Computed values

Mg2TiPd9 (space group P4/mmm) | DFT-r2SCAN | formation energy per atom: -0.54 eV atom⁻¹
V2O5 (space group P1) | r2SCAN+rVV10 | formation energy per atom: -2.40 eV atom⁻¹ [observed: V2O5 (Pmmn): formation enthalpy -373 kcal/mol (298 K)]
Ag2ZnSbS4 (space group I-4) | DFT-r2SCAN | formation energy per atom: -0.30 eV atom⁻¹
C4H4N4O8 (space group P-1) | r2SCAN+rVV10 | formation energy per atom: -0.15 eV atom⁻¹
La2AgIn3 (space group Pmm2) | DFT-r2SCAN | formation energy per atom: -0.60 eV atom⁻¹
CuSnAs (space group P3m1) | DFT-r2SCAN | formation energy per atom: 0.09 eV atom⁻¹
Y8RuPd2 (space group C2/m) | DFT-r2SCAN | formation energy per atom: -0.40 eV atom⁻¹
PbZrSiO5 (space group C2/c) | DFT-r2SCAN | formation energy per atom: -2.85 eV atom⁻¹
TiTa6Mo2 (space group C2/m) | DFT-r2SCAN | formation energy per atom: -0.08 eV atom⁻¹
Sr4ZnGa3 (space group Pmm2) | DFT-r2SCAN | formation energy per atom: -0.40 eV atom⁻¹
Ba6Mn5OS15 (space group C2221) | DFT-r2SCAN | formation energy per atom: -1.59 eV atom⁻¹
C13H10ClN3O3 (space group P-1) | r2SCAN+rVV10 | formation energy per atom: -0.21 eV atom⁻¹
Mg4NiRh5 (space group P4/mmm) | DFT-r2SCAN | formation energy per atom: -0.35 eV atom⁻¹
Pm(BH4)3 (space group Fm-3c) | DFT-r2SCAN | formation energy per atom: -0.33 eV atom⁻¹
LaPoBr (space group Pnma) | r2SCAN+rVV10 | formation energy per atom: -1.91 eV atom⁻¹
La2Zn5In (space group Cmcm) | DFT-r2SCAN | formation energy per atom: -0.44 eV atom⁻¹
Sc3SiN (space group Pm-3m) | DFT-r2SCAN | formation energy per atom: -1.23 eV atom⁻¹
Ir2Ga9 (space group P21/c) | DFT-r2SCAN | formation energy per atom: -0.31 eV atom⁻¹
BaPuTiO6 (space group P-31c) | DFT-r2SCAN | formation energy per atom: -3.05 eV atom⁻¹
Gd6NiCl10 (space group P-1) | r2SCAN+rVV10 | formation energy per atom: -2.18 eV atom⁻¹
CuAg2Au2Zn (space group Pmc21) | DFT-r2SCAN | formation energy per atom: -0.10 eV atom⁻¹
Ba3AlN3 (space group P63/m) | DFT-r2SCAN | formation energy per atom: -0.87 eV atom⁻¹
Mn2Pd8Te (space group C2/m) | DFT-r2SCAN | formation energy per atom: -0.33 eV atom⁻¹
TlHgScBr6 (space group P312) | r2SCAN+rVV10 | formation energy per atom: -1.22 eV atom⁻¹
V3Rh2Pt3 (space group Immm) | DFT-r2SCAN | formation energy per atom: -0.55 eV atom⁻¹
Pt2SnSb (space group Pmma) | DFT-r2SCAN | formation energy per atom: -0.52 eV atom⁻¹
MnIrP (space group Pnma) | DFT-r2SCAN | formation energy per atom: -0.61 eV atom⁻¹
Ag2GaAl (space group Pmm2) | DFT-r2SCAN | formation energy per atom: -0.01 eV atom⁻¹
Ni2AlSi (space group P21) | DFT-r2SCAN | formation energy per atom: -0.57 eV atom⁻¹
LaFeC2 (space group P41) | DFT-r2SCAN | formation energy per atom: -0.20 eV atom⁻¹
MgCoMn3O8 (space group R-3m) | r2SCAN+U | formation energy per atom: -1.95 eV atom⁻¹
YPdAs2 (space group I4/mmm) | DFT-r2SCAN | formation energy per atom: -0.94 eV atom⁻¹